Simulation summary

A Zn atom (bonded to 5 O; to 6 O without the defect; 2.58 Å from the defect) at an O vacancy (charge 0; the missing O was bonded to 1 In, 1 Ga and 2 Zn; nearest metals Ga at 1.5 Å, Zn at 1.7 Å, In at 2.3 Å, Zn at 2.6 Å and Zn at 3.3 Å) in glassy InGaZnO<sub>4</sub> was studied in LAK on r²SCAN geometries (remark: such values missed their lab check; a learned potential made the glass), where its ⁶⁷Zn quadrupole coupling constant (C_Q) equals 23.3 MHz.